hybrid DFT (HSE06) predicts that Nb on Hf's site next to interstitial N in monoclinic HfO2 [P21/c] (in its lowest form at each charge) (remark: the pair may not be bound; the supercell may bias an open shell's anisotropy; not checked against measurements) has a formation energy shift per percent of tensile biaxial (001) strain, q = +3, at EF = EV of -8 meV/% and a ∂E_form/∂ε for [100] uniaxial loading with free lateral relaxation, tensile strain positive, charge +3, Fermi energy at the VBM of 69 meV/%.